Task: estimate the r2SCAN+rVV10 result for CsRbCuAs in #40.
Answer: splitting of the top two valence bands 0.45 eV

Q: What does r2SCAN+rVV10 give for SrHgGeS4 in #40?
A: The calculated lowest direct bandgap is 2.20 eV and the calculated Eg (with SOC) is 2.18 eV.

Q: What does r2SCAN give for PdAu2Bi in #123?
A: The orbital-resolved DOS at EF for Pd 4d (eV⁻¹ per Pd atom) is 0.26, the orbital-resolved DOS at EF for Au 5d (eV⁻¹ per Au atom) is 0.085, the orbital-resolved DOS at EF for Bi 6s (eV⁻¹ per Bi atom) is 0.035 and the orbital-resolved DOS at EF for Bi 6p (eV⁻¹ per Bi atom) is 0.46.

Task: estimate the r2SCAN+rVV10 result for Tl2HgO2 in P21/c.
Answer: mean Bader effective charge QB of Tl 0.67 e, mean Bader effective charge QB of Hg 0.80 e and mean Bader effective charge QB of O -1.06 e

Q: What does r2SCAN+rVV10 give for GaCr3Te6 in #156?
A: The bulk elastic modulus is 46 GPa.

Task: estimate the r2SCAN+U result for Ti5O9 in #1.
Answer: bulk elastic modulus 192 GPa

Q: What does HSE06 give for Sr5Al2Sb6 in #62?
A: The calculated band gap is 1.28 eV.

Q: What does r2SCAN+rVV10 give for CsAg2TcCl8 in P-1?
A: The main component Vzz of the EFG tensor at Cs is 5.84 ×10²¹ V/m², the quadrupole asymmetry parameter for cesium is 0.38, the unsigned quadrupole coupling constant (QCC) of Cs is 0.484 MHz, the highest Cs NQR frequency is 0.102 MHz, the main component Vzz of the EFG tensor at Ag is 3.05 ×10²¹ V/m² and the quadrupole asymmetry parameter for silver is 0.97.

Q: What does r2SCAN give for Nb14ZnSn in P4/mmm?
A: The mean Bader effective charge QB of Nb is 0.11 e, the mean Bader effective charge QB of Zn is -0.62 e and the mean Bader effective charge QB of Sn is -0.92 e.

Task: estimate the r2SCAN result for ordered Ta0.5Nb0.5W2Mo in #115.
Answer: absorption cross section per unit volume of a small sphere in water from 400 to 700 nm 11 μm²/μm³ and absorption cross section per unit volume of a small sphere in water from 700 to 1350 nm 4.0 μm²/μm³

Task: estimate the r2SCAN result for LaErS3 in #11.
Answer: b-axis electron effective mass 0.39 m₀, electron m* at 7° relative to the c axis 0.56 m₀ and me* at 7° from the (100) plane normal 0.61 m₀

Task: estimate the r2SCAN result for VNi4Zn in #12.
Answer: unsigned quadrupole coupling constant (QCC) of Zn 7.89 MHz and highest Zn NQR frequency 2.34 MHz